Simulation summary

| formula | space group | functional | remark | energy of mixing from Mo3S4Te2 and Mo3Se4Te2 in the Cm structure [meV/atom] |
|---|---|---|---|---|
| Mo3SSe3Te2 | #8 | HSE06 | doubtful: it includes the strain energy of another functional's geometry | 4.123 |